At the r²SCAN+rVV10 level, monolayer GeSe in the SnS structure (at +2% strain along the armchair axis with the other axis held, uniform polarization reversal at fixed lattice, s is the path length over all atoms) (remark: not checked against measurements; the gap closes away from the polar form, so it's sensitive to the k-mesh) shows an E_rel at s = 0.21 Å (reference: s = 0) of 76.0 meV per 4-atom cell, an E_rel at s = 0.43 Å (reference: s = 0) of 324.9 meV per 4-atom cell, an E_rel at s = 0.65 Å (reference: s = 0) of 457.3 meV per 4-atom cell, an E_rel at s = 0.98 Å (reference: s = 0) of 274.0 meV per 4-atom cell and an E_rel at s = 1.28 Å (reference: s = 0) of 229.1 meV per 4-atom cell.